Computed values

Crystal & Symmetry & Theory & Result \\
\hline
monoclinic BaScTe3 & C2/m, #12 & PBEsol & hole mass (harmonic mean over directions) 0.935 m_e; shear modulus (Hill average) 12.74 GPa; Young's modulus (Hill average) 33.16 GPa; Poisson's ratio (Hill average) 0.302; longitudinal speed of sound in a polycrystal 2.901 km/s; transverse speed of sound in a polycrystal 1.545 km/s \\
tetragonal BeZnGe2N4 & I-4, #82 & PBEsol & hole mass (harmonic mean over directions) 0.499 m_e; shear modulus (Hill average) 118.0 GPa; Young's modulus (Hill average) 293.6 GPa; elastic constant C11 283.0 GPa; elastic constant C12 136.5 GPa \\